First-principles data

| compound | symmetry | functional | formation energy [eV per atom] |
|---|---|---|---|
| ordered InTe0.5Se0.5 | P-6m2, No. 187 | RPA@r²SCAN | -0.49 |
| Ti-Cu-Al compound TiCu2Al | P4/mmm, No. 123 | GGA-PBEsol | -0.21 |
| KNaPo | P4/nmm, No. 129 | GGA-PBEsol | -0.84 |
| C5Cl8F4N2O | C2/c, No. 15 | rVV10 | -0.18 |